Calculated properties

Calculations on a two-dimensional crystal of AsN4Sb3 with LDA (remark: doubtful: it relaxed to a cell whose proportions differ from the given one's by over 8%) yield an E_vac − E_VBM of 4.9 eV.
Calculations on the (11-20) face of C2GaV in R3m (9.8 Å thick) with optB86b-vdW (remark: doubtful: it includes the strain energy of another functional's geometry) yield a surface formation energy of 2.1 J m-2.
With GGA-PBEsol, we obtain for the (110) face of LaSb2 in Cmce (8.9 Å thick) a surface formation energy of 0.9 J m-2.
Calculations on a two-dimensional crystal of 1T-CrTe2 (1 monolayer) with LDA yield an average DOS within approximately ±0.2 eV of the Fermi level of 0.716 states/eV per atom, a spin polarisation in the vicinity of the Fermi level of 73.68 % and a largest single-site spin moment (m_max) of 2.443 μB.
Calculations on a (10-11) film of Ni3S2 (about 8 Å thick, with Cr for the outermost Ni) with r²SCAN (remark: doubtful) yield a work function φ of 3.9 eV.
Calculations on ordered Ge0.75Si0.25 in P-4m2 with optB88-vdW yield a volume per atom of 23 Å³ per atom.
Calculations on the (11-20) face of ordered Mg0.5Zn0.5O in R-3m (4.5 Å thick) with HSE06@PBE yield an E_vac − E_CBM of 3.7 eV.
With HSE06@PBE, we obtain for the (010) face of AlAs3GaIn in Imm2 (4.2 Å thick) a calculated bandgap of 2.0 eV.
With LDA, we obtain for a two-dimensional crystal of 1T-S2Ta (1 monolayer) a formation energy per atom of -1.2 eV atom⁻¹.
Calculations on the (11-20) surface of delta′-NbN in P63/mmc (6.0 Å film) with vdW-DF-cx yield an average DOS within approximately ±0.2 eV of the Fermi level of 0.691 states/eV per atom.
Calculations on Li2ClF in P4/mmm with r²SCAN+D3(BJ)-ATM yield a volume per atom of 13 Å³ per atom.
With GGA-PBE, we obtain for CoMoTa2 in Fm-3m (remark: without LO-TO splitting) a maximum zone-center phonon frequency (no LO-TO splitting) of 233 1/cm.